Calculated properties

crystal  space group  case  theory  substitution energy [eV]
PtCoO2  R-3m  Sb substituting for Co, 1 in 7  PBEsol  2.5